[DFT (LDA)] Hf4CN2 [I4/mmm, tetragonal]: volume per atom = 13 Å³ per atom